First-principles data

rev-vdW-DF2 on r²SCAN+rVV10 geometries run on one Hf atom on free-standing graphene with a four-atom vacancy (one C plus its three nearest neighbours removed) whose 6 rim atoms each carry one H (remark: not checked against measurements; assumes that the spin changes freely; leaving the opening costs more) finished: trans-sheet penetration energy barrier measured from the as-landed position = 0.13 eV
HSE06+rVV10 on r²SCAN+rVV10 geometries run on W adatom on a free-standing 1H-MoSe2 monolayer with a V_Se2 column vacancy (top and bottom Se of the same column missing) (remark: not checked against measurements; leaving the opening costs more) finished: trans-sheet penetration energy barrier measured from the as-landed position = 2.28 eV
r²SCAN+rVV10 run on one Au atom on a free-standing h-BN monolayer with a four-atom vacancy (one B atom plus its three nearest neighbors removed) (remark: not checked against measurements; leaving the opening costs more) finished: trans-sheet penetration energy barrier measured from the as-landed position = 0.12 eV
HSE06+rVV10 on r²SCAN+rVV10 geometries run on one Mn atom on a free-standing pristine SnS2 monolayer with the octahedral 1T structure (remark: not checked against measurements; assumes that the spin changes freely) finished: trans-sheet penetration energy barrier measured from the as-landed position = 2.95 eV
HSE06+rVV10 on r²SCAN+rVV10 geometries run on one K atom on free-standing monolayer 1H-MoS2 with a vacancy of one Mo and all its six S neighbours (remark: not checked against measurements; the empty opening is metastable) finished: trans-sheet penetration energy barrier measured from the as-landed position = 1.34 eV
r²SCAN+rVV10 run on single Sc atom on defective monolayer h-BN (divacancy, free-standing) (remark: not checked against measurements; leaving the opening costs more) finished: trans-sheet penetration energy barrier measured from the as-landed position = 0.91 eV
rev-vdW-DF2 on r²SCAN+rVV10 geometries run on one Mg atom on a free-standing pristine HfSe2 monolayer with the octahedral 1T structure (remark: not checked against measurements; may not be converged) finished: trans-sheet penetration energy barrier measured from the as-landed position = 2.76 eV
HSE06+rVV10 on r²SCAN+rVV10 geometries run on one Sn atom on free-standing monolayer h-BN with a single N vacancy (remark: not checked against measurements) finished: activation energy for passing through the sheet from above, starting from the landing site = 5.37 eV, out-of-plane diffusion barrier across the sheet from the bottom side, from the landing site = 5.37 eV
rev-vdW-DF2 on r²SCAN+rVV10 geometries run on one Na atom on suspended single-layer 1H-WS2 with two adjacent S2 double vacancies, each an empty column (remark: not checked against measurements) finished: trans-sheet penetration energy barrier measured from the as-landed position = 4.92 eV
RPBE on r²SCAN+rVV10 geometries run on Ga adatom on a free-standing 1H-WSe2 monolayer with a V_Se2 column vacancy (top and bottom Se of the same column missing) (remark: not checked against measurements) finished: trans-sheet penetration energy barrier measured from the as-landed position = 2.68 eV
r²SCAN+rVV10 run on free-standing monolayer 1H-MoS2 at 4% biaxial tension with two S vacancies, one in each face and as close as possible, plus one adsorbed Ir atom (remark: not checked against measurements; leaving the opening costs more) finished: trans-sheet penetration energy barrier measured from the as-landed position = 0.47 eV
rev-vdW-DF2 on r²SCAN+rVV10 geometries run on one Hf atom on free-standing monolayer 1H-MoS2 with two S vacancies, one in each face and as close as they can be (remark: not checked against measurements) finished: trans-sheet penetration energy barrier measured from the as-landed position = 3.93 eV
RPBE on r²SCAN+rVV10 geometries run on one W atom on free-standing 1H-MoS2 single layer with one column of S (upper and lower) substituted by O (remark: not checked against measurements) finished: trans-sheet penetration energy barrier measured from the as-landed position = 3.54 eV
rev-vdW-DF2 on r²SCAN+rVV10 geometries run on one In atom on a free-standing pristine PtSe2 monolayer with the octahedral 1T structure (remark: not checked against measurements; a trap on the path costs more to leave) finished: trans-sheet penetration energy barrier measured from the as-landed position = 2.00 eV
RPBE on r²SCAN+rVV10 geometries run on single Sb atom on freestanding 1T-HfSe2 monolayer with two Se vacancies at nearest sites on opposite faces (remark: not checked against measurements; may not be converged; the empty opening is metastable; leaving the opening costs more) finished: trans-sheet penetration energy barrier measured from the as-landed position = 1.48 eV
rev-vdW-DF2 on r²SCAN+rVV10 geometries run on one cadmium atom on a free-standing, defect-free hexagonal BN monolayer (remark: not checked against measurements) finished: trans-sheet penetration energy barrier measured from the as-landed position = 10.48 eV
HSE06+rVV10 on r²SCAN+rVV10 geometries run on single Cu adatom on free-standing pristine monolayer 1H-MoS2 under 2% biaxial tensile strain (remark: not checked against measurements) finished: trans-sheet penetration energy barrier measured from the as-landed position = 3.26 eV
HSE06+rVV10 on r²SCAN+rVV10 geometries run on one Na atom on suspended single-layer 1H-WSe2 with a vacancy cluster of one W plus three nearest-neighbour Se atoms, cut from the top face (remark: not checked against measurements; leaving the opening costs more) finished: activation energy for passing through the sheet from above, starting from the landing site = 1.14 eV, out-of-plane diffusion barrier across the sheet from the bottom side, from the landing site = 1.05 eV
HSE06+rVV10 on r²SCAN+rVV10 geometries run on Pd adatom on free-standing graphene with a hexavacancy (one six-membered ring missing) whose 6 rim atoms are replaced by O (remark: not checked against measurements) finished: trans-sheet penetration energy barrier measured from the as-landed position = 1.05 eV
HSE06+rVV10 on r²SCAN+rVV10 geometries run on one Mn atom on free-standing monolayer h-BN with a single B vacancy, at 6% biaxial tension (remark: not checked against measurements; this method shows no barrier at that structure) finished: trans-sheet penetration energy barrier measured from the as-landed position = -0.01 eV
r²SCAN+rVV10 run on one W atom on a free-standing graphene membrane from which one C atom has been removed (remark: not checked against measurements; leaving the opening costs more) finished: trans-sheet penetration energy barrier measured from the as-landed position = 4.21 eV
HSE06+rVV10 on r²SCAN+rVV10 geometries run on one Ta atom on free-standing pristine monolayer 1H-MoS2 (remark: not checked against measurements; a trap on the path costs more to leave) finished: trans-sheet penetration energy barrier measured from the as-landed position = 1.46 eV
HSE06+rVV10 on r²SCAN+rVV10 geometries run on one Li atom on free-standing pristine monolayer h-BN, at 6% biaxial tension (remark: not checked against measurements) finished: trans-sheet penetration energy barrier measured from the as-landed position = 3.96 eV
HSE06+rVV10 on r²SCAN+rVV10 geometries run on one V atom on a free-standing pristine TiS2 monolayer with the octahedral 1T structure (remark: not checked against measurements) finished: trans-sheet penetration energy barrier measured from the as-landed position = 2.10 eV